Computed values

Calculations on the Ru-doped Σ27(115)[1-10] STGB in fcc Cu (areal solute density 1/1.00 nm⁻²) with RPBE (remark: the same calculation in r2SCAN missed its lab check) yield a min E_seg vs. substitutional solute in bulk Cu (E_seg < 0: segregation favored) of -0.09 eV. With DFT-r2SCAN, we obtain for interfacial Pt at coincident Cu(111)/Ru(0001) (substituting on the most compressed Cu site, one solute atom per 0.72 nm², matched at 13:12 surface cells, rotated by 16.1°, Ru strained by -2.7% and -2.7%) (remark: not checked against measurements; an idealized interface, with no sites tried inside the Ru) an energy change on moving the solute from a substitutional site in bulk Cu to the segregation site of 0.10 eV. With RPBE, we obtain for S at the coincidence interface of Cu(111) with Ti-terminated TiN(111) (one solute atom per 0.66 nm², matched at 4:3 surface cells, rotated by 30°, TiN strained by -2.4% and -2.4%) (remark: not checked against measurements; an idealized interface, with no sites tried inside the TiN) a min E_seg vs. substitutional solute in bulk Cu (E_seg < 0: segregation favored) of -1.15 eV. With r2SCAN+rVV10, we obtain for Zn solute at the Cu(111)∥BLG coincidence-lattice interface (substituting on the most open Cu site, one solute atom per 0.66 nm², matched at 12:13 surface cells, rotated by 16.1°, graphene strained by -1.5% and -1.5%) (remark: not checked against measurements; an idealized interface, with no sites tried inside the graphene) an energy change on moving the solute from a substitutional site in bulk Cu to the segregation site of -0.19 eV. With DFT-r2SCAN, we obtain for S at the coincidence interface of Cu(111) with Ta-terminated rock-salt TaN(111) (substituting on the most open Cu site, one solute atom per 0.72 nm², matched at 13:9 surface cells, rotated by 13.9°, TaN strained by -2.3% and -2.3%) (remark: not checked against measurements; an idealized interface, with no sites tried inside the TaN; the partner has distorted) an energy change on moving the solute from a substitutional site in bulk Cu to the segregation site of -0.49 eV. With DFT-PBEsol, we obtain for cobalt at the coincidence-lattice interface between Cu(111) and the N-terminated (000-1) face of wurtzite-structure AlN (area per solute 0.72 nm², supercell with 13:9 surface cells, rotation angle 13.9°, in-plane strains in AlN of -2.2% and -2.2%) (remark: not checked against measurements; an idealized interface, with no sites tried inside the AlN) a min E_seg vs. substitutional solute in bulk Cu (E_seg < 0: segregation favored) of 0.08 eV. With RPBE, we obtain for Zr at the Cu(111)/3C-SiC(111) coincidence interface with Si-terminated SiC (area per solute 0.72 nm², supercell with 13:9 surface cells, rotation angle 13.9°, in-plane strains in SiC of -1.4% and -1.4%) (remark: not checked against measurements; an idealized interface, with no sites tried inside the SiC) a min E_seg vs. substitutional solute in bulk Cu (E_seg < 0: segregation favored) of -1.04 eV.